Task: estimate the HSE06 ΔSCF on r²SCAN+rVV10 geometries result for an N atom (bonded to 3 Si) of intact adsorbed trisilylamine on F-terminated m-HfO₂(-111) (18.3 F nm⁻²) (coverage 0.76 × 10¹⁴ cm⁻²) (remark: its lab check passed, but had no case like this; the surface is metastable, as it has a lower form; a bond of the surface opens).
Answer: EB(N 1s) (adsorbate-free surface E_vac = 0, calibrated to one experimental line) 403.74 eV

Task: estimate the r²SCAN ΔSCF on r²SCAN+rVV10 geometries result for an N atom (in CH6AlN2; bonded to 2 H and N, and to Si of the surface) of the adsorbed product of the step O-AlMe2* + N2H4 → O-AlMe(NHNH2)* + CH4 (earlier: AlMe3 monomer binds at O-H and loses Me as CH4) on α-cristobalite SiO2(101) with 4.9 single silanols per nm² (coverage 0.61 per nm²) (remark: its lab check passed, but had no case like this; the product may have lower forms).
Answer: EB(N 1s) (adsorbate-free surface E_vac = 0, calibrated to one experimental line) 407.13 eV

Q: What does r²SCAN ΔSCF on r²SCAN+rVV10 geometries give for an N atom (in C3H11AlN; bonded to 3 C and Al) of reacted AlH3(NMe3) (split into C3H11AlN (on Mo) and H (on Mo)) on uncovered (110) face of molybdenum (coverage 0.89 × 10¹⁴ cm⁻²) (remark: its lab check passed, but had no case like this; other products may be lower; the hole is probably overscreened in this small cell)?
A: The N 1s core-level binding energy relative to EF (calibrated against one experimental peak) is 402.12 eV.

Task: estimate the r²SCAN ΔSCF result for an N atom (bonded to 5 Ta at 2.07 to 2.70 Å; 3.2 Å from the defect's centre; in the electrode's outer plane) at C on O's site (2.2 Å into the monoclinic HfO2(001) from the electrode's outer plane) in a stack of monoclinic HfO₂(001) sandwiched between TaN(001) electrodes (remark: atoms' shifts narrowly missed their lab check; one small model of the interface; the stack has a lower, rebuilt form).
Answer: Fermi-level-referenced N 1s binding energy (calibrated with one measured line) 397.31 eV and N 1s XPS chemical shift from the mean line of the electrode interior in the defect-free stack -0.40 eV

Task: estimate the r²SCAN ΔSCF on r²SCAN+rVV10 geometries result for an N atom (in C9H17N2Zr; bonded to 2 C and Zr, and to Zr of the surface) of the adsorbed product of the step O-H* + ZrCp(NMe2)3 → O-Zr(C5H5)(NMe2)2* + HNMe2 on hydroxylated m-ZrO₂(001) at a bridging OH coverage of 7.5 nm⁻² (coverage 0.93 × 10¹⁴ cm⁻²) (remark: its lab check passed, but had no case like this; the product may have lower forms).
Answer: EB(N 1s) (adsorbate-free surface E_vac = 0, calibrated to one experimental line) 402.82 eV

Q: What does r²SCAN ΔSCF on r²SCAN+rVV10 geometries give for an N atom (bonded to 2 C and Si, and to Mg of the surface; one of 2 alike) of intact adsorbed SiH2(NEt2)2 on clean MgO(100) (coverage 0.57 × 10¹⁴ cm⁻²) (remark: its lab check passed, but had no case like this)?
A: The EB(N 1s) (adsorbate-free surface E_vac = 0, calibrated to one experimental line) is 402.68 eV.

Q: What does HSE06 ΔSCF on r²SCAN+rVV10 geometries give for an N atom (bonded to 2 C and Hf; accepting an H bond from N; one of 4 alike) of intact adsorbed Hf(NMe2)4 on amorphous Si₂N₂O terminated with 1.7 NH₂, 3.4 OH and 3.4 NH per nm² (coverage 0.85 × 10¹⁴ cm⁻²) (remark: its lab check passed, but had no case like this; one small patch, and a learned potential made the glass; the surface is metastable, as it has a lower form)?
A: The EB(N 1s) (adsorbate-free surface E_vac = 0, calibrated to one experimental line) is 402.56 eV and the N 1s binding energy shift relative to the substrate peak is 0.30 eV.

Task: estimate the PBEsol ΔSCF on r²SCAN+rVV10 geometries result for a surface N atom (bonded to 2 Si, and to Ru of the adsorbate; 0.2 Å below the adsorbate-free surface's top heavy atom) beside intact adsorbed RuCp2 on bare β-Si₃N₄ (0001) surface (coverage 0.67 × 10¹⁴ cm⁻²) (remark: its lab check passed, but had no case like this; the surface is metastable, as it has a lower form; partly dissociated, with a bond stretched by over 18%).
Answer: EB(N 1s) (adsorbate-free surface E_vac = 0, calibrated to one experimental line) 402.91 eV and N 1s binding energy shift relative to the substrate peak 0.09 eV